First-principles data

At the scalar-relativistic PBE0 level, an isolated neutral Se–Ru atom pair (lowest-energy state found, with respect to the isolated atoms) (remark: not checked against measurements) shows an E_int at R = 1.3 Å of 39.78 eV, an E_int at R = 1.4 Å of 23.51 eV, an E_int at R = 1.5 Å of 13.23 eV, an E_int at R = 1.6 Å of 6.762 eV, an E_int at R = 1.8 Å of -0.165 eV and an E_int at R = 2 Å of -2.869 eV.

At the scalar-relativistic ωB97M-V level, an isolated neutral Sr–Xe atom pair (lowest-energy state found, with respect to the isolated atoms) (remark: not checked against measurements) shows an E_int at R = 0.35 Å of 8085.9 eV, an E_int at R = 0.4 Å of 5547.1 eV, an E_int at R = 0.45 Å of 3960.1 eV, an E_int at R = 0.5 Å of 2939.4 eV, an E_int at R = 0.6 Å of 1718.2 eV and an E_int at R = 0.7 Å of 1024.9 eV.

At the scalar-relativistic LDA level, an isolated neutral Te–Ba atom pair (lowest-energy state found, with respect to the isolated atoms) (remark: not checked against measurements) shows an E_int at R = 0.8 Å of 787.5 eV, an E_int at R = 0.9 Å of 506.2 eV, an E_int at R = 1 Å of 330.8 eV, an E_int at R = 1.1 Å of 222.7 eV, an E_int at R = 1.2 Å of 153.9 eV and an E_int at R = 1.3 Å of 107.9 eV.

According to scalar-relativistic LDA, an isolated neutral Ti–Rb atom pair (lowest-energy state found, with respect to the isolated atoms) (remark: not checked against measurements) has an E_int at R = 0.25 Å of 8648.6 eV, an E_int at R = 0.3 Å of 5675.9 eV, an E_int at R = 0.35 Å of 3946.0 eV, an E_int at R = 0.4 Å of 2706.8 eV, an E_int at R = 0.45 Å of 1908.8 eV and an E_int at R = 0.5 Å of 1392.2 eV.

At the scalar-relativistic LDA level, an isolated neutral K–Ca atom pair (lowest-energy state found, with respect to the isolated atoms) (remark: not checked against measurements) shows an E_int at R = 0.5 Å of 856.2 eV, an E_int at R = 0.6 Å of 521.1 eV, an E_int at R = 0.7 Å of 333.5 eV, an E_int at R = 0.8 Å of 209.9 eV, an E_int at R = 0.9 Å of 133.7 eV and an E_int at R = 1 Å of 90.30 eV.

According to scalar-relativistic Hartree-Fock, an isolated pair of neutral Mg and Tl atoms (lowest electronic state found, relative to the separate atoms) (remark: not checked against measurements) has an E_int at R = 0.25 Å of 9205.5 eV, an E_int at R = 0.3 Å of 5916.3 eV, an E_int at R = 0.35 Å of 3998.4 eV, an E_int at R = 0.4 Å of 2802.4 eV, an E_int at R = 0.45 Å of 2008.6 eV and an E_int at R = 0.5 Å of 1463.0 eV.

At the scalar-relativistic LDA level, an isolated neutral He–Sb atom pair (lowest-energy state found, with respect to the isolated atoms) (remark: not checked against measurements) shows an E_int at R = 1.4 Å of 4.277 eV, an E_int at R = 1.5 Å of 3.052 eV, an E_int at R = 1.6 Å of 2.291 eV, an E_int at R = 1.8 Å of 1.536 eV, an E_int at R = 2 Å of 1.132 eV and an E_int at R = 2.2 Å of 0.603 eV.

At the scalar-relativistic CCSD(T) level, an isolated neutral Be–V atom pair (lowest-energy state found, with respect to the isolated atoms) (remark: not checked against measurements) shows an E_int at R = 0.07 Å of 11607.7 eV, an E_int at R = 0.1 Å of 6851.2 eV, an E_int at R = 0.125 Å of 4822.5 eV, an E_int at R = 0.15 Å of 3569.9 eV, an E_int at R = 0.2 Å of 2128.8 eV and an E_int at R = 0.25 Å of 1346.1 eV.